| formula | functional | remark | adatom–surface atom exchange barrier, Eex [eV] |
|---|---|---|---|
| single Co adatom on the Cu_0.75Ti_0.25 top layer of Cu(111) | RPBE | not checked against measurements; the search for paths was incomplete; the adatom is metastable, as it's lower once it enters or rearranges the surface; the program warned about an electronic state; functionals disagree on its spin; the added element's arrangement is assumed | 0.670 |
| single Ta adatom on Au(111) with both in-plane lattice constants reduced by 1.5% | GGA-PBEsol | not checked against measurements; the adatom is metastable, as it's lower once it enters or rearranges the surface | 0.224 |